Calculated properties

## the reaction MoF5(g) + 5/8 Si2H6(g) → Mo(s) + 5/4 SiF4(g) + 15/8 H2(g)
RPBE//rev-vdW-DF2 results
remark: this method missed its lab check, putting depositions too far uphill
reaction energy (electronic): -5.19 eV
reaction free energy ΔG(T = 200 °C, pi = 1 bar for each gas): -5.69 eV
reaction free energy ΔG(T = 300 °C, pi = 1 bar for each gas): -5.78 eV
reaction free energy ΔG(T = 400 °C, pi = 1 bar for each gas): -5.88 eV

## reaction 3/2 Zn(C2H5)2(g) + 1/2 [RhCl3]2(g) → Rh(s) + 3/2 ZnCl2(g) + 3/2 C2H4(g) + 3/2 C2H6(g)
r2SCAN+rVV10//rev-vdW-DF2 results
remark: this method missed its lab check, putting depositions too far uphill
reaction energy (electronic): -3.92 eV
reaction free energy ΔG(T = 200 °C, pi = 1 bar for each gas): -5.42 eV
reaction free energy ΔG(T = 300 °C, pi = 1 bar for each gas): -5.71 eV
reaction free energy ΔG(T = 400 °C, pi = 1 bar for each gas): -5.99 eV

## overall reaction IrH(PF₃)₄(g) + (1/2)CH₃OH(g) → Ir(s) + 4PF₃(g) + (1/2)CH₄(g) + (1/2)H₂O(g)
RPBE//rev-vdW-DF2 results
remark: this method missed its lab check, putting depositions too far uphill
reaction energy (electronic): 1.08 eV
reaction free energy ΔG(T = 200 °C, pi = 1 bar for each gas): -1.76 eV
reaction free energy ΔG(T = 300 °C, pi = 1 bar for each gas): -2.30 eV
reaction free energy ΔG(T = 400 °C, pi = 1 bar for each gas): -2.83 eV

## net ALD reaction Ni(PF₃)₄(g) + 2 SiH₃N(CH₃)₂(g) → NiSi₂(s) + 4 H₂(g) + 2 CH₃NCH₂(g) + 4 PF₃(g)
rev-vdW-DF2 results
remark: this method missed its lab check, putting depositions too far uphill
reaction energy (electronic): 3.44 eV
reaction free energy ΔG(T = 200 °C, pi = 1 bar for each gas): -1.80 eV
reaction free energy ΔG(T = 300 °C, pi = 1 bar for each gas): -2.74 eV
reaction free energy ΔG(T = 400 °C, pi = 1 bar for each gas): -3.68 eV

## the reaction 1/2 [NiCl2]2(g) + 2 SiH2I2(g) → NiSi(s) + SiCl2(g) + 2 H2(g) + 2 I2(g)
optB88-vdW//rev-vdW-DF2 results
remark: this method missed its lab check, putting depositions too far uphill
reaction energy (electronic): 0.61 eV
reaction free energy ΔG(T = 200 °C, pi = 1 bar for each gas): -0.71 eV
reaction free energy ΔG(T = 300 °C, pi = 1 bar for each gas): -0.95 eV
reaction free energy ΔG(T = 400 °C, pi = 1 bar for each gas): -1.20 eV

## net ALD reaction MoBr₄(g) + 8 SiH₂I₂(g) → MoSi₂(s) + 8 H₂(g) + 2 SiBr₂(g) + 4 SiI₄(g)
optB88-vdW//rev-vdW-DF2 results
remark: this method missed its lab check, putting depositions too far uphill
reaction energy (electronic): -0.77 eV
reaction free energy ΔG(T = 200 °C, pi = 1 bar for each gas): -3.05 eV
reaction free energy ΔG(T = 300 °C, pi = 1 bar for each gas): -3.46 eV
reaction free energy ΔG(T = 400 °C, pi = 1 bar for each gas): -3.88 eV

## reaction Rh(cod)Cp(g) → Rh(s) + 35/4 C(s) + 17/4 CH4(g), cod: 1,5-cyclooctadiene
RPBE//rev-vdW-DF2 results
remark: this method missed its lab check, putting depositions too far uphill
reaction energy (electronic): -4.63 eV
reaction free energy ΔG(T = 200 °C, pi = 1 bar for each gas): -6.91 eV
reaction free energy ΔG(T = 300 °C, pi = 1 bar for each gas): -7.34 eV
reaction free energy ΔG(T = 400 °C, pi = 1 bar for each gas): -7.74 eV

## the reaction Co(EtCp)2(g) + 2/3 Si3H8(g) → CoSi2(s) + 2 cyclo[C(CHCH3)CHCHCHCH](g) + 11/3 H2(g)
r2SCAN+rVV10//rev-vdW-DF2 results
remark: this method missed its lab check, putting depositions too far uphill
reaction energy (electronic): 0.63 eV
reaction free energy ΔG(T = 200 °C, pi = 1 bar for each gas): -2.09 eV
reaction free energy ΔG(T = 300 °C, pi = 1 bar for each gas): -2.57 eV
reaction free energy ΔG(T = 400 °C, pi = 1 bar for each gas): -3.06 eV

## reaction 5/2 AlH3(N(CH3)3)(g) + 1/2 [RuF5]2(g) → Ru(s) + 5/2 AlHF2(g) + 5/2 N(CH3)3(g) + 5/2 H2(g)
optB88-vdW//rev-vdW-DF2 results
remark: this method missed its lab check, putting depositions too far uphill
reaction energy (electronic): -8.72 eV
reaction free energy ΔG(T = 200 °C, pi = 1 bar for each gas): -12.01 eV
reaction free energy ΔG(T = 300 °C, pi = 1 bar for each gas): -12.64 eV
reaction free energy ΔG(T = 400 °C, pi = 1 bar for each gas): -13.26 eV

## reaction 2 Ni(dmap)2(g) + 2 SiCl4(g) → Ni2Si(s) + 2 CH3N(CH3)CH2C(CH3)O(g) + 2 CH3NCH2(g) + SiCl2(g) + 3 C2H2(g) + 6 HCl(g) + 2 H2O(g), dmap: 1-dimethylamino-2-propoxide
RPBE//rev-vdW-DF2 results
remark: this method missed its lab check, putting depositions too far uphill
reaction energy (electronic): 11.70 eV
reaction free energy ΔG(T = 200 °C, pi = 1 bar for each gas): 0.35 eV
reaction free energy ΔG(T = 300 °C, pi = 1 bar for each gas): -1.72 eV
reaction free energy ΔG(T = 400 °C, pi = 1 bar for each gas): -3.79 eV

## reaction 13/3 [Al(CH3)2Cl]2(g) + TiI4(g) → Al3Ti(s) + 13/3 Al(CH3)Cl2(g) + 4/3 AlI3(g) + 13 CH3(g)
rev-vdW-DF2 results
remark: this method missed its lab check, putting depositions too far uphill
reaction energy (electronic): 28.90 eV
reaction free energy ΔG(T = 200 °C, pi = 1 bar for each gas): 18.08 eV
reaction free energy ΔG(T = 300 °C, pi = 1 bar for each gas): 16.13 eV
reaction free energy ΔG(T = 400 °C, pi = 1 bar for each gas): 14.21 eV

## the reaction RhH(PF3)4(g) + 1/3 Si3H8(g) → RhSi(s) + 4 PF3(g) + 11/6 H2(g)
rev-vdW-DF2 results
remark: this method missed its lab check, putting depositions too far uphill
reaction energy (electronic): 0.04 eV
reaction free energy ΔG(T = 200 °C, pi = 1 bar for each gas): -3.25 eV
reaction free energy ΔG(T = 300 °C, pi = 1 bar for each gas): -3.87 eV
reaction free energy ΔG(T = 400 °C, pi = 1 bar for each gas): -4.48 eV

## reaction Ti(N(CH3)2)4(g) + 2 SiCl4(g) + 2 H2(g) → TiSi2(s) + 4 CH3NCH2(g) + 8 HCl(g)
rev-vdW-DF2 results
remark: this method missed its lab check, putting depositions too far uphill
reaction energy (electronic): 10.85 eV
reaction free energy ΔG(T = 200 °C, pi = 1 bar for each gas): 5.22 eV
reaction free energy ΔG(T = 300 °C, pi = 1 bar for each gas): 4.18 eV
reaction free energy ΔG(T = 400 °C, pi = 1 bar for each gas): 3.14 eV

## reaction Co(iPr-amd)2(g) + AlH(CH3)2(g) → CoAl(s) + 2 CH3CN(g) + 5 C2H4(g) + 2 HCN(g) + 5/2 H2(g) + 2 CH4(g), iPr-amd: N,N'-diisopropylacetamidinate
rev-vdW-DF2 results
remark: this method missed its lab check, putting depositions too far uphill
reaction energy (electronic): 6.74 eV
reaction free energy ΔG(T = 200 °C, pi = 1 bar for each gas): -2.61 eV
reaction free energy ΔG(T = 300 °C, pi = 1 bar for each gas): -4.30 eV
reaction free energy ΔG(T = 400 °C, pi = 1 bar for each gas): -5.98 eV

## reaction 4 RhSi(s) + Rh(CH2CHCH2)(CO)2(g) → Rh5Si3(s) + SiO2(s) + 15/4 C(s) + 5/4 CH4(g)
optB88-vdW//rev-vdW-DF2 results
remark: this method missed its lab check, putting depositions too far uphill
reaction energy (electronic): -7.48 eV
reaction free energy ΔG(T = 200 °C, pi = 1 bar for each gas): -7.03 eV
reaction free energy ΔG(T = 300 °C, pi = 1 bar for each gas): -6.95 eV
reaction free energy ΔG(T = 400 °C, pi = 1 bar for each gas): -6.85 eV

## reaction 4 CoSi(s) + Co(CH2CHCH2)(CO)3(g) → 5/2 Co2Si(s) + 3/2 SiO2(s) + 19/4 C(s) + 5/4 CH4(g)
rev-vdW-DF2 results
remark: this method missed its lab check, putting depositions too far uphill
reaction energy (electronic): -8.73 eV
reaction free energy ΔG(T = 200 °C, pi = 1 bar for each gas): -8.06 eV
reaction free energy ΔG(T = 300 °C, pi = 1 bar for each gas): -7.93 eV
reaction free energy ΔG(T = 400 °C, pi = 1 bar for each gas): -7.79 eV

## reaction CH3OH(g) → 1/4 CO2(g) + 3/4 CH4(g) + 1/2 H2O(g)
r2SCAN+rVV10//rev-vdW-DF2 results
remark: not checked against measurements
reaction energy (electronic): -0.70 eV
reaction free energy ΔG(T = 200 °C, pi = 1 bar for each gas): -1.01 eV
reaction free energy ΔG(T = 300 °C, pi = 1 bar for each gas): -1.06 eV
reaction free energy ΔG(T = 400 °C, pi = 1 bar for each gas): -1.11 eV

## reaction 7/3 Al(CH3CH(CH2)CH3)3(g) + 1/3 [CuI]3(g) → CuAl2(s) + 1/3 AlI3(g) + 7 CH3C(CH2)CH3(g) + 7/2 H2(g)
r2SCAN+rVV10//rev-vdW-DF2 results
remark: this method missed its lab check, putting depositions too far uphill
reaction energy (electronic): 4.05 eV
reaction free energy ΔG(T = 200 °C, pi = 1 bar for each gas): -2.63 eV
reaction free energy ΔG(T = 300 °C, pi = 1 bar for each gas): -3.81 eV
reaction free energy ΔG(T = 400 °C, pi = 1 bar for each gas): -4.99 eV

## reaction 2 MoSi2(s) + MoH2Cp2(g) → 3 MoC(s) + 4 SiC(s) + 3 CH4(g)
r2SCAN+rVV10//rev-vdW-DF2 results
remark: this method missed its lab check, putting depositions too far uphill
reaction energy (electronic): -5.77 eV
reaction free energy ΔG(T = 200 °C, pi = 1 bar for each gas): -6.89 eV
reaction free energy ΔG(T = 300 °C, pi = 1 bar for each gas): -7.08 eV
reaction free energy ΔG(T = 400 °C, pi = 1 bar for each gas): -7.28 eV

## reaction TiBr₄(g) + 7/6 Al(CH₃)₃(g) → TiAl(s) + 1/6 AlBr₃(g) + 7/2 CH₃Br(g)
r2SCAN+rVV10//rev-vdW-DF2 results
remark: this method missed its lab check, putting depositions too far uphill
reaction energy (electronic): 4.15 eV
reaction free energy ΔG(T = 200 °C, pi = 1 bar for each gas): 3.59 eV
reaction free energy ΔG(T = 300 °C, pi = 1 bar for each gas): 3.46 eV
reaction free energy ΔG(T = 400 °C, pi = 1 bar for each gas): 3.34 eV

## reaction 2 Co(acac)2(g) + 9 Al(N(CH3)2)3(g) → Co2Al9(s) + 4 CH3CHCH2(g) + 19 CH3NCH2(g) + 4 C2H4(g) + 8 HCN(g) + 8 CO(g) + 47/2 H2(g), acac: acetylacetonate
RPBE//rev-vdW-DF2 results
remark: this method missed its lab check, putting depositions too far uphill
reaction energy (electronic): 44.64 eV
reaction free energy ΔG(T = 200 °C, pi = 1 bar for each gas): -2.74 eV
reaction free energy ΔG(T = 300 °C, pi = 1 bar for each gas): -10.95 eV
reaction free energy ΔG(T = 400 °C, pi = 1 bar for each gas): -19.20 eV

## reaction 3 Mo(C6H6)2(g) + 6 SiH2I2(g) → Mo3Si(s) + 6 C6H6(g) + SiI4(g) + 4 SiI2(g) + 6 H2(g)
rev-vdW-DF2 results
remark: this method missed its lab check, putting depositions too far uphill
reaction energy (electronic): -0.94 eV
reaction free energy ΔG(T = 200 °C, pi = 1 bar for each gas): -6.46 eV
reaction free energy ΔG(T = 300 °C, pi = 1 bar for each gas): -7.54 eV
reaction free energy ΔG(T = 400 °C, pi = 1 bar for each gas): -8.62 eV

## reaction 3 Al3Ti(s) + Ti(N(CH3)2)2Cl2(g) → 2 AlN(s) + 4 TiC(s) + 19/3 Al(s) + 1/3 [AlCl3]2(g) + 6 H2(g)
RPBE//rev-vdW-DF2 results
remark: this method missed its lab check, putting depositions too far uphill
reaction energy (electronic): -3.08 eV
reaction free energy ΔG(T = 200 °C, pi = 1 bar for each gas): -7.06 eV
reaction free energy ΔG(T = 300 °C, pi = 1 bar for each gas): -7.60 eV
reaction free energy ΔG(T = 400 °C, pi = 1 bar for each gas): -8.15 eV

## reaction 2 Co(CH2CHCH2)(CO)3(g) + SiH2Cl2(g) → Co2Si(s) + C2H4(g) + 2 C2H2(g) + 6 CO(g) + H2(g) + 2 HCl(g)
RPBE//rev-vdW-DF2 results
remark: this method missed its lab check, putting depositions too far uphill
reaction energy (electronic): 8.79 eV
reaction free energy ΔG(T = 200 °C, pi = 1 bar for each gas): 1.99 eV
reaction free energy ΔG(T = 300 °C, pi = 1 bar for each gas): 0.74 eV
reaction free energy ΔG(T = 400 °C, pi = 1 bar for each gas): -0.51 eV

## reaction Mo(s) + MoCl4(g) → 2 MoCl2(s)
RPBE//rev-vdW-DF2 results
remark: this method missed its lab check, putting depositions too far uphill
reaction energy (electronic): -1.09 eV
reaction free energy ΔG(T = 200 °C, pi = 1 bar for each gas): 0.12 eV
reaction free energy ΔG(T = 300 °C, pi = 1 bar for each gas): 0.36 eV
reaction free energy ΔG(T = 400 °C, pi = 1 bar for each gas): 0.59 eV

## reaction 8 AlH3(N(CH3)3)(g) + TaI5(g) → Al3Ta(s) + 5 AlH2I(g) + 8 N(CH3)3(g) + 7 H2(g)
rev-vdW-DF2 results
remark: this method missed its lab check, putting depositions too far uphill
reaction energy (electronic): 1.98 eV
reaction free energy ΔG(T = 200 °C, pi = 1 bar for each gas): -5.77 eV
reaction free energy ΔG(T = 300 °C, pi = 1 bar for each gas): -7.23 eV
reaction free energy ΔG(T = 400 °C, pi = 1 bar for each gas): -8.69 eV

## reaction 3 Ir(s) + SiH4(g) → Ir3Si(s) + 2 H2(g)
r2SCAN+rVV10//rev-vdW-DF2 results
remark: not checked against measurements
reaction energy (electronic): -1.76 eV
reaction free energy ΔG(T = 200 °C, pi = 1 bar for each gas): -2.28 eV
reaction free energy ΔG(T = 300 °C, pi = 1 bar for each gas): -2.37 eV
reaction free energy ΔG(T = 400 °C, pi = 1 bar for each gas): -2.47 eV

## the reaction 1/4 [CuCl]4(g) + 1/2 H2(g) → Cu(s) + HCl(g)
optB88-vdW//rev-vdW-DF2 results
remark: this method missed its lab check, putting depositions too far uphill
reaction energy (electronic): -0.07 eV
reaction free energy ΔG(T = 200 °C, pi = 1 bar for each gas): -0.18 eV
reaction free energy ΔG(T = 300 °C, pi = 1 bar for each gas): -0.20 eV
reaction free energy ΔG(T = 400 °C, pi = 1 bar for each gas): -0.22 eV

## reaction Ru(tmm)(CO)3(g) → Ru(s) + 4 C(s) + 3/2 CO2(g) + 3/2 CH4(g), tmm: trimethylenemethane
rev-vdW-DF2 results
remark: this method missed its lab check, putting depositions too far uphill
reaction energy (electronic): -3.36 eV
reaction free energy ΔG(T = 200 °C, pi = 1 bar for each gas): -4.34 eV
reaction free energy ΔG(T = 300 °C, pi = 1 bar for each gas): -4.53 eV
reaction free energy ΔG(T = 400 °C, pi = 1 bar for each gas): -4.72 eV

## the reaction Ru(C6H6)(chd)(g) + Al(CH3)3(g) + 3/14 H2(g) → RuAl(s) + chd(g) + 8/7 C6H6(g) + 15/7 CH4(g), chd: 1,3-cyclohexadiene
rev-vdW-DF2 results
remark: this method missed its lab check, putting depositions too far uphill
reaction energy (electronic): -3.21 eV
reaction free energy ΔG(T = 200 °C, pi = 1 bar for each gas): -4.21 eV
reaction free energy ΔG(T = 300 °C, pi = 1 bar for each gas): -4.43 eV
reaction free energy ΔG(T = 400 °C, pi = 1 bar for each gas): -4.63 eV

## reaction 2 Ir(EtCp)(cod)(g) + 9 Al(CH3)3(g) → Ir2Al9(s) + 57/2 C2H4(g) + 9/2 H2(g), cod: 1,5-cyclooctadiene
RPBE//rev-vdW-DF2 results
remark: this method missed its lab check, putting depositions too far uphill
reaction energy (electronic): 9.20 eV
reaction free energy ΔG(T = 200 °C, pi = 1 bar for each gas): -5.90 eV
reaction free energy ΔG(T = 300 °C, pi = 1 bar for each gas): -8.74 eV
reaction free energy ΔG(T = 400 °C, pi = 1 bar for each gas): -11.54 eV